Calculated properties

formula, symmetry, case, functional, remark, result
C, Fd-3m, "Be on C's site next to Si on C's site, charge -1, spin 1/2, about C3v symmetry, nucleus: C with 4 C at 1.53 to 1.55 Å, 4.95 Å from the atom with the most spin, mean of 3 alike", DD-PBE0 on HSE06 geometries, -, ¹³C isotropic hyperfine parameter a_iso 18.5 MHz; anisotropic ¹³C HFC A_aniso (A∥ = A_iso + 2A_aniso) 1.94 MHz; Voronoi spin population of the atom 0.016 electrons
4H-SiC, -, "Au substituting for Si (Au_Si), 4H polytype, charge -2, spin 1/2, on the hexagonal site of Si, about Cs symmetry, nucleus: C with 4 Si at 1.87 to 1.90 Å, 4.76 Å from the atom with the most spin, mean of 2 alike", r2SCAN on HSE06 geometries, in a test radical the isotropic part was over 25% off the all-electron value, ¹³C isotropic hyperfine parameter a_iso 17.8 MHz; anisotropic ¹³C HFC A_aniso (A∥ = A_iso + 2A_aniso) 5.44 MHz